Calculated properties

Compound & Case & Functional & Remark & Infrared intensity (per cell, summed over both in-plane directions) [km/mol] \\
\hline
(101)-oriented alpha-cristobalite SiO2 with 4.9 Q3 Si-OH surface sites per nm² & band of the bend of OH bonded to Si (the lower in wavenumber of 2 such; one mode per cell) at the reacting site after the step O-HfCl3* + iPrOH → O-HfCl2(OiPr)* + HCl (earlier: HfCl4 binds at O-H and loses Cl as HCl), cell covering 1.6 square nanometres & PBEsol & not checked against measurements; another conformer than in r2SCAN+rVV10; the product may have lower forms; rough, from few k-points & 5.2 \\